Within PBEsol, In3Ga4As7 [R3m] is found to have a heat of formation of -0.23 eV atom⁻¹. Within PBEsol, SnTa2CGe2 [I-4m2] is found to have a heat of formation of 0.31 eV atom⁻¹. MgCdHgS3 [P3m1] was studied in PET-MAD-S 1.6 (machine-learned potential), where its heat of formation equals -0.90 eV atom⁻¹. NiVAs2 [Pmn21] was studied in MACE-MPA-0 (machine-learned potential), where its heat of formation equals -0.36 eV atom⁻¹. MnFeTi2O6 [R3] was studied in PBEsol, where its heat of formation equals -2.33 eV atom⁻¹. SnSiO4 [P63mc] was studied in PBE (remark: doubtful: it includes the strain energy of another functional's geometry), where its heat of formation equals -1.99 eV atom⁻¹. Within PET-OMAD-S+D3(BJ) (machine-learned potential), ordered Sn0.2Si0.8C [P3m1] is found to have a heat of formation of 0.00 eV atom⁻¹. ScVCl8 [P2] was studied in PBE+D3(BJ), where its heat of formation equals -1.51 eV atom⁻¹. Within SevenNet-0+D3(BJ) (machine-learned potential), CaPbTi2O6 [P4/mmm] is found to have a heat of formation of -2.80 eV atom⁻¹. Within LDA, tetragonal TlInSe2 is found to have a heat of formation of -0.47 eV atom⁻¹. Within LDA, Hf2Pd [I4/mmm] (remark: doubtful: it includes the strain energy of another functional's geometry) is found to have a heat of formation of -0.51 eV atom⁻¹. InBP2 [P-3m1] was studied in PET-OMat-S (machine-learned potential), where its heat of formation equals 0.28 eV atom⁻¹. NaRhGe3 [I4mm] was studied in PET-OMat-S (machine-learned potential), where its heat of formation equals -0.23 eV atom⁻¹. Within PBEsol, ordered Mg0.5Zn0.5SiO3 [R3] is found to have a heat of formation of -2.58 eV atom⁻¹. Within PET-OMat-S (machine-learned potential), V4C3N [Pm-3m] is found to have a heat of formation of -0.62 eV atom⁻¹. Within PET-OMat-S (machine-learned potential), MgSnN2 [P3m1] is found to have a heat of formation of -0.30 eV atom⁻¹. Within PBE, CsBiTi2O6 [P4/mmm] is found to have a heat of formation of -2.27 eV atom⁻¹. Within r²SCAN+D3(BJ), Hf2TiTe6 [P-3m1] is found to have a heat of formation of -0.93 eV atom⁻¹. Ga3NPAs [Imm2] was studied in PET-MAD-S 1.6 (machine-learned potential), where its heat of formation equals -0.30 eV atom⁻¹. K2PbZnAs2 [P-6m2] was studied in LDA, where its heat of formation equals -0.20 eV atom⁻¹. Experimentally, HfO2 (monoclinic, P21/c) has a formation enthalpy of -1144.7 kJ/mol, or -3.9547 eV/atom (298 K). Within PBEsol, orthorhombic-I HfO2 [Pbca] is found to have a heat of formation of -3.68 eV atom⁻¹. NiCu5 [P-3m1] was studied in MACE-MPA-0 (machine-learned potential), where its heat of formation equals 0.00 eV atom⁻¹. SnGe2Te3 [I4/mmm] was studied in SevenNet-l3i5 (machine-learned potential), where its heat of formation equals -0.13 eV atom⁻¹. Experimentally, BaSO4 (Pnma) has a formation enthalpy of -2.5448 eV/atom (298 K). Within MACE-MPA-0 (machine-learned potential), BaSO4 [F-43m] is found to have a heat of formation of -2.29 eV atom⁻¹.